optB88-vdW//rev-vdW-DF2 gives the reaction Rh(MeCp)(chd)* + O* → Rh(MeCp)* + cyclo[CH(O)CHCH2CH2CHCH]* on Rh(100) (chd: 1,3-cyclohexadiene) (remark: the same calculation in rev-vdW-DF2 missed its lab check; an adsorbed state has a lower form, perhaps behind a barrier; the path may rise further; only an estimate, as no saddle converged) a transition-state energy relative to the separately adsorbed reactants of 0.60 eV.
RPBE//rev-vdW-DF2 predicts that the reaction Ir(CH2CHCHCH2)(Cp)* + H* → Ir(CH2CHCHCH2)* + CpH* on Ir(211) precovered with 5.5 H per nm² (lateral cell area: 1.82 nm²) (remark: the barrier may be far too high, as the path may not begin at the reactant's lowest pose; the barrier may be too low, as DFT didn't follow the whole path; a lower path may have been missed; DFT didn't follow the whole path; the saddle is mainly another motion than the bond's breaking) has a transition-state energy relative to the separately adsorbed reactants of 2.23 eV.